Computed values

r2SCAN on HSE06 geometries run on wurtzite GaN [P63mc], Sn on Ga's site next to a vacancy of Ga, charge +1, spin 3/2, about Cs symmetry, nucleus: N with 3 Ga at 1.93 to 1.95 Å, 3.63 Å from the atom with the most spin (remark: the ground state is unsure) finished: ¹⁴N NQCC = 3.82 MHz, net spin within the atom's Voronoi cell = 0.808 electrons
r2SCAN on HSE06 geometries run on aluminum nitride AlN, Zn(Al)–Zn(Al) pair, charge 0, spin 1, about Cs symmetry, nucleus: N with 3 Al at 1.85 to 1.89 Å and 1 Zn at 1.97 Å, 3.24 Å from the atom with the most spin, mean of 2 alike (remark: sensitive to the k-mesh) finished: ¹⁴N NQCC = 1.02 MHz, net spin within the atom's Voronoi cell = 0.068 electrons
r2SCAN on HSE06 geometries run on h-BN [P63/mmc, no. 194], N(B)–v(B) pair, at the measured lattice, charge 0, spin 1/2, about Cs symmetry, nucleus: N with 3 B at 1.44 to 1.49 Å, 2.46 Å from the atom with the most spin (remark: the sign means little, as η is near 1) finished: ¹⁴N NQCC = 0.20 MHz